* free-standing (001) slab of antipolar orthorhombic (Pbca) HfO2 with 6 cation layers, indexing cell: 10.0 × 5.2 × 5.0 Å, surfaces: bare, defects per 52 Å² cell: 2 La_Hf and 1 V_O, dopant position: outermost cation layer: r2SCAN on r2SCAN+rVV10 geometries (remark: the same calculation in r2SCAN+rVV10 missed its lab check) ΔE_seg referenced to the film's central layers (negative if exothermic) -1.191 eV per La
* a free-standing (101) film of 6 cation layers cut from tetragonal (P42/nmc) Hf0.5Zr0.5O2, indexed on a 3.6 × 3.6 × 5.2 Å cell, Hf and Zr in alternate planes, with 2 H2O taken up on each face, doped with 2 La for Hf and 1 O vacancy per 45 Å² cell, dopants in the outermost cation layer at the face with the higher vacuum level before doping: LDA on r2SCAN+rVV10 geometries (remark: the same calculation in r2SCAN+rVV10 missed its lab check; includes a lasting rearrangement of the host; the doped film is only metastable with the dopants in the middle) ΔE_seg referenced to the film's central layers (negative if exothermic) -0.654 eV per La
* a free-standing (111) film of 6 cation layers cut from polar orthorhombic (Pca21) ZrO2, polar axis c, 1×2 cell, with 2 × (OH⁻ added on the positive face and H⁺ added on the negative face), doped with 2 La for Zr and 1 O vacancy per 92 Å² cell, dopants in the outermost cation layer at the polarization's positive face: one-shot HSE06 on r2SCAN+rVV10 orbitals and geometries (remark: the same calculation in r2SCAN+rVV10 missed its lab check) ΔE_seg referenced to the film's central layers (negative if exothermic) -2.143 eV per La